Simulation summary

## zinc(II) oxide (ZnO) (No. 59)
r²SCAN results
formation energy: -1.55 eV per atom
experiment: ZnO (zincite, P63mc): formation enthalpy -348.28 kJ/mol (298 K)

## GeS10Zn9 (No. 20)
r²SCAN results
formation energy: -0.88 eV per atom

## TaVO5 (P4/n)
r²SCAN+U results
formation energy: -2.77 eV per atom

## CdPRaSe2Sm (No. 63)
r²SCAN+rVV10 results
formation energy: -1.63 eV per atom

## TlCaVO4 (Pnma)
r²SCAN results
formation energy: -2.54 eV per atom

## Ge3Rh5 (No. 164)
r²SCAN results
formation energy: -0.43 eV per atom

## monoclinic indium niobate
r²SCAN results
formation energy: -2.51 eV per atom

## La2CoAlO6 (R-3)
r²SCAN results
formation energy: -3.09 eV per atom

## Se5Sn2Sr3 (No. 5)
r²SCAN+rVV10 results
formation energy: -1.59 eV per atom

## BiCs3O (No. 8)
r²SCAN+rVV10 results
formation energy: -1.00 eV per atom

## Ge11Mg4Se24Sn (No. 149)
r²SCAN results
formation energy: -0.50 eV per atom

## AgPd2W (No. 194)
r²SCAN results
formation energy: 0.01 eV per atom